Calculated properties

diethylzinc on clean Nb(110), coverage 0.81 per nm², intact by rev-vdW-DF2 (remark: at best metastable, as a reacted form is lower in r2SCAN+rVV10) => shortest adsorbate–surface Zn–Nb distance 2.73 Å